Calculated properties

bare W(110), surface W atom (bonded to 10 W, and to O and Cl of the adsorbate; 0.1 Å above the adsorbate-free surface's top heavy atom) beside intact adsorbed MoO2Cl2, coverage 0.88 per nm²
functional: r2SCAN ΔSCF on r2SCAN+rVV10 geometries
remark: its lab check passed, but had no case like this; partly dissociated, with a bond stretched by over 18%; at best metastable, as a reacted form is lower
W 4f7/2 binding energy (referenced to the Fermi level, calibrated to one measured line): 31.69 eV
W 4f7/2 core-level shift with respect to the substrate line: 0.30 eV
initial-state contribution to the W 4f7/2 core-level shift relative to the substrate peak: 0.47 eV
screening component of the substrate-referenced tungsten 4f7/2 binding-energy shift: -0.17 eV